DFT results

* TiN(111) capped with a complete F layer in place of the next N layer, tricarbonyl(2,3-dimethylbutadiene)ruthenium adsorbed, 0.93 nm² cell, gas at 10 Pa: transition-state theory on r2SCAN+rVV10 (remark: not checked against measurements) log10(equilibrium coverage) of the molecularly adsorbed species at 250 °C, as a fraction of sites and with reactions neglected -9.0
* aminated m-HfO2(001) with 3.8 bridging NH2/nm² and 3.8 bridging OH/nm², reaction N-H* + MoO2Cl2 → N-MoO2Cl* + HCl, 1.06 nm² cell: r2SCAN+rVV10 (remark: not checked against measurements; the slab has a lower form) E(adsorbed products) − E(separated reactants) -1.27 eV, reaction energy from the separated reactants to the separated products -0.62 eV, desorption energy E_des of the gas-phase product 0.65 eV
* bare W(110), tricarbonyl(cycloheptatriene)molybdenum adsorbed on a full inhibitor layer of ethanol (bound by EtOH → C2H5O* + ½ H2; 6.7 per nm²), 1.48 nm² cell: transition-state theory on optB88-vdW//r2SCAN+rVV10 (remark: not checked against measurements; with estimated vibrations) Arrhenius activation energy E_a,des for desorption of the intact molecule, T = 250 °C 0.63 eV, log10 of the molecular desorption rate constant in s⁻¹ at 150 °C 10.4, log10 of the molecular desorption rate constant in s⁻¹ at 250 °C 11.9, log10 of the molecular desorption rate constant in s⁻¹ at 350 °C 12.8
* bare Cu(111) surface, tricarbonyl(trimethylenemethane)ruthenium adsorbed on a full inhibitor layer of p-toluidine (bound by toluidine → C7H8N* + ½ H2; 4.0 per nm²), 1.48 nm² cell, gas at 10 Pa: transition-state theory on r2SCAN+rVV10 (remark: not checked against measurements; with estimated vibrations) log10(equilibrium coverage) of the molecularly adsorbed species at 250 °C, as a fraction of sites and with reactions neglected -10.3
* amorphous SiO2 with 4.1 OH per nm², reaction [C2H3O2]* + Ru(cymene)(chd) → [C2H3O2]Ru(cymene)* + chd (Ru(cymene)(chd) = (1,3-cyclohexadiene)(p-cymene)ruthenium) at a full inhibitor layer of acetic acid (bound by AcOH + OH* → C2H3O2* + H2O; 3.4 per nm²), 1.45 nm² cell, gas at 10 Pa: transition-state theory on HSE06-D3(BJ)//r2SCAN+rVV10 (remark: not checked against measurements; from a constrained structure, not a true saddle; one patch of a glass that a learned potential made; the products lie above the transition state; the slab has a lower form; with estimated vibrations) log10(r_net / s⁻¹) per site at 150 °C, competing reactions neglected -33.4, log10(r_net / s⁻¹) per site at 250 °C, competing reactions neglected -26.7, log10(r_net / s⁻¹) per site at 350 °C, competing reactions neglected -22.3
* amorphous Al2O3 surface with an OH density of 7.2 nm⁻², reaction O-[C10H23Si]* + MoO2Cl2 → O-MoOCl2(O[C10H23Si])* at a full inhibitor layer of (dimethylamino)dimethyl(octyl)silane (bound by SiMe2(nOct)(NMe2) + H* → SiC10H23* + C2H7N; 2.7 per nm²), 1.11 nm² cell, gas at 10 Pa: transition-state theory on ωB97M-V//r2SCAN+rVV10 (remark: not checked against measurements; an unconfirmed saddle; one patch of a glass that a learned potential made; the product can fall back, so it assumes a further step that takes 1 s; the slab has a lower form; with estimated vibrations) log10(r_net / s⁻¹) per site at 250 °C, competing reactions neglected -8.8, log10(r_net / s⁻¹) per site at 400 °C, competing reactions neglected -7.9, log10(r_net / s⁻¹) per site at 550 °C, competing reactions neglected -9.1
* β-Si3N4(0001) slab with surface densities of 6.0 nm⁻² for Cl and 6.0 nm⁻² for NH, reaction Cl* + MoF6 → F* + MoF5Cl, 1.50 nm² cell: r2SCAN+rVV10 r(F–Si) for the bond formed, product structure 1.59 Å
* bare Ru(0001) surface, reaction SiH(NMe2)3 → Si(NMe2)3* + H* (SiH(NMe2)3 = tris(dimethylamino)silane) at a full inhibitor layer of butanethiol (bound by BuSH → C4H9S* + ½ H2; 5.7 per nm²), 1.57 nm² cell, gas at 10 Pa: transition-state theory on rev-vdW-DF2//r2SCAN+rVV10 (remark: not checked against measurements; from a constrained structure, not a true saddle; the inhibitors move aside, over an unknown barrier; with estimated vibrations) k_B T² d ln k/dT for the reaction from the adsorbed state at 250 °C 6.12 eV, log10 of the rate constant from the adsorbed state in s⁻¹ at 250 °C -48.6, log10 γ (γ = reaction probability per collision) at 250 °C -63.6
* amorphous-like RuO2 layer on Ru(0001) with 3.8 surface OH per nm² (modelling Ru's native oxide), tetrakis(dimethylamido)hafnium adsorbed on a full inhibitor layer of butanethiol (bound by BuSH + OH* → C4H9S* + H2O; 3.8 per nm²), less one molecule per cell,, 1.57 nm² cell: r2SCAN+rVV10 (remark: not checked against measurements; includes a rearrangement of the surface; its electronic state is in doubt; one patch of a glass that a learned potential made; the reference layer relaxed to a lower form) ΔE_ads for the molecularly adsorbed state (negative = stable) -1.23 eV